Simulation summary

r2SCAN meta-GGA predicts that Zn at the Σ9 (221)[1-10] symmetric tilt grain boundary in fcc Cu (substituting on the most compressed Cu site, one solute atom per 0.77 nm²) (remark: this method missed its lab check) has a segregation energy relative to a substitutional site in bulk Cu (negative = favorable segregation) of 0.04 eV.